{"compound": "Q³ α-cristobalite SiO₂(101) surface (4.9 SiOH nm⁻²)", "system": "band of the O-H stretch of weakly hydrogen-bonded OH bonded to Si (the lower in wavenumber of 2 such; 2 modes per cell) at the reacting site before the step O-H* + SiMe3(NMe2) → O-SiMe3* + HNMe2, 1.6 nm² supercell", "method": "HSE06-D3(BJ)", "remark": "such values missed their lab check in r2SCAN+rVV10", "intensity-weighted mean harmonic frequency [cm-1]": 3777}